Ba₄SrCdO₆ in Pmmm | SevenNet-l3i5 (machine-learned potential) | heat of formation: -2.25 eV per atom
Zn₃S₂Se in Imm2 | PBEsol | heat of formation: -0.77 eV per atom
Pb₈SeS₃Te₄ in I4/mmm | PBEsol | heat of formation: -0.39 eV per atom
Sc₃InN₄ in Cmmm | PBE | heat of formation: -1.34 eV per atom
Ge3Si3N8 in R-3m | SevenNet-0 (machine-learned potential) | heat of formation: -0.50 eV per atom
Ga₄PAs₂Sb in Cm | r²SCAN+D3(BJ) (remark: doubtful: it includes the strain energy of another functional's geometry) | heat of formation: -0.35 eV per atom
antifluorite Mg2Sn in Fm-3m | r2SCAN (remark: doubtful: it includes the strain energy of another functional's geometry) | heat of formation: -0.24 eV per atom [lab value: formation enthalpy -76.57 kJ/mol (antifluorite, 300 K)]
2H-NbS₂ in P6₃/mmc, sheet, 1-layer-thick film | PBE+D3(BJ) | heat of formation: -1.06 eV per atom